- electron-induced heterolysis TaCl4(OAc) → TaCl4⁺ + OAc⁻ in the gas phase: r2SCAN-D4//ωB97X-D3(BJ) (remark: not checked against measurements) 0 K thermochemical threshold energy 8.28 eV
- a 5-layer stack of WSe2 in AbA CaC BcB CaC AbA stacking, sites lettered from the bottom, anions in capitals: HSE06 on r2SCAN+rVV10 geometries (remark: not checked against measurements) avg. ESP at layer 2 atoms minus avg. ESP at layer 1 atoms (bottom-up numbering) 52.2 mV, avg. ESP at layer 3 atoms minus avg. ESP at layer 2 atoms (bottom-up numbering) 45.2 mV, avg. ESP at layer 4 atoms minus avg. ESP at layer 3 atoms (bottom-up numbering) -45.2 mV, avg. ESP at layer 5 atoms minus avg. ESP at layer 4 atoms (bottom-up numbering) -52.2 mV
- anatase (titanium dioxide), point defect Na_Ti: r2SCAN (remark: this charge state isn't settled) Bader charge on Na for defect charge state q = +3 0.88 e, Bader charge on Na for defect charge state q = +2 0.87 e, Bader charge on Na for defect charge state q = +1 0.87 e, Bader charge on Na for defect charge state q = 0 0.86 e, Bader charge on Na for defect charge state q = -3 0.86 e
- Al(N(CH3)2) adsorbed on Al-terminated θ-CuAl2(001) precovered with 13.7 O per nm², 1.46 nm² cell: RPBE//rev-vdW-DF2 (remark: the same calculation in rev-vdW-DF2 missed its lab check on clean surfaces; the surface itself rearranges; the layer rearranges into a lower form than its reference; may include a further rebuilding of the surface) formation energy referenced to solid Al and gas-phase CH4, NH3 and H2 1.27 eV, adsorption energy penalty vs. the clean surface (positive = weaker binding) -0.70 eV
- zincblende gallium arsenide in F-43m, point defect H_As, charge +2, H relaxed off the site: PBEsol d(H–Ga) for the nearest Ga atom among the neighbours of H and of its original site 1.64 Å, d(H–Ga) for the 2nd–4th closest Ga neighboring H or its starting site 3.19 Å
- CH3 adsorbed on Ru(0001), 1.02 nm² cell: r2SCAN+rVV10//rev-vdW-DF2 mean energy of adsorption per adsorbed species at 8.8 nm⁻² (more negative = stronger binding, zero = unbound) -2.06 eV, mean energy of adsorption per adsorbed species at 9.8 nm⁻² (more negative = stronger binding, zero = unbound) -1.91 eV, mean energy of adsorption per adsorbed species at 11.8 nm⁻² (more negative = stronger binding, zero = unbound) -1.57 eV
- amorphous InGaZnO4 with a low mass density of 4.75 g cm⁻³, O atom (neighbours Zn at 1.97 Å (which has 3 O), Zn at 2.11 Å (3 O), In at 2.15 Å (5 O), In at 2.16 Å (5 O); 2.72 Å from the defect) at an O vacancy holding one H (charge +1; as H on metal; the missing O was bonded to 1 In and 3 Zn; nearest metals Zn at 1.9 Å, In at 1.9 Å, Zn at 2.0 Å, Zn at 3.1 Å and Zn at 3.2 Å): r2SCAN (remark: such values missed their lab check; a learned potential made the glass) NQCC C_Q for ¹⁷O 2.43 MHz, electric-field-gradient (EFG) asymmetry η 0.61
- transition state for the gas-phase abstraction reaction HfI4 + CH3 → HfI3 + CH3I, doublet path: ωB97X-D3(BJ) absolute frequency of the imaginary mode 227 cm-1, sum of Hirshfeld atomic charges Σq over the fragment from reactant 1 -0.02 e, excess of spin-up over spin-down electrons on the first reactant's atoms 0.64